First-principles data

SrIrNiB2 in I-4m2, tetragonal / DFT-r2SCAN (remark: without LO-TO splitting) / ω_max(Γ): 591 cm⁻¹